Calculated properties

Within r2SCAN, an interstitial O atom near the interface of Al2O3 with Al0.25Ga0.75N(0001) (0.9 Å into the amorphous Al2O3 from interface 1, the Ga face, (0001), of Al0.25Ga0.75N against Al2O3, bonded to 3 Al at charge +1, bonded to 3 Al at charge -2) (remark: one site in one model; a metastable level in HSE06; the same calculation in HSE06 missed its lab check) is found to have a (-1/-2) charge transition level above the VBM of Al0.25Ga0.75N of 1.03 eV.